Simulation summary

With DFT-HSE06, we obtain for Pr2CoTiO6 [P21/c] (remark: 4f levels left out) a calculated least direct gap of 3.88 eV.